Calculated properties

| Crystal | Symmetry | Case | Functional | Computed energy gap [eV] |
|---|---|---|---|---|
| orthorhombic ordered W₀.₅Mo₀.₅ | Cmmm, No. 65 | (010) face, slab thickness = 6.7 Å | WC | 0.00 |